First-principles data

zinc metavanadate (ZnV₂O₆) (Amm2, no. 38), (1 1 0)-oriented surface, 5.6 Å thick film | vdW-DF-cx | electron affinity χ 5.73 eV
AgBiSF₂ (Cmcm, no. 63), (1 0 0)-oriented surface, 7.6 Å thick film | SG4 | electron affinity χ 3.19 eV
Mg₂Al₂Se₃Te₂ (P-3m1, no. 164), 2D slab, 2L | r2SCAN+D3(BJ) | electron affinity χ 3.06 eV
HfPt₂S₃Se₃ (Cm, no. 8), 2D slab, 1 ML | vdW-DF-C09 (remark: doubtful) | electron affinity χ 4.98 eV
ilmenite-type calcium tin oxide, (11-20)-oriented surface, 8.3 Å thick film | PBEsol | electron affinity χ 4.18 eV
manganese(II) hexafluorotitanate (MnTiF₆) (Fm-3m, no. 225), (0 0 1)-oriented surface, 7.9 Å thick film | HSE06 | electron affinity χ 4.51 eV
BiInTe₃ (P2₁/m, no. 11), 2D slab, 1 ML | r2SCAN | electron affinity χ 4.59 eV
MgPbS₂ (R-3m, no. 166), (11-20)-oriented surface, 3.9 Å thick film | N12 | electron affinity χ 2.29 eV
In₃Ga₂P₄Sb (Cm, no. 8), (0 1 0)-oriented surface, 4.1 Å thick film | r2SCAN | electron affinity χ 3.55 eV
zirconium(IV) sulfide (ZrS₂) (Fd-3m, no. 227), (0 0 1)-oriented surface, 10.3 Å thick film | HSE06 | electron affinity χ 5.00 eV
SbSeCl (P3m1, no. 156), 2D slab, 1 ML | r2SCAN (remark: doubtful) | electron affinity χ 4.41 eV
Mg2Cd3Se2Te3 (Imm2), (010) surface, 8.9 Å film | PBEsol | electron affinity χ 4.03 eV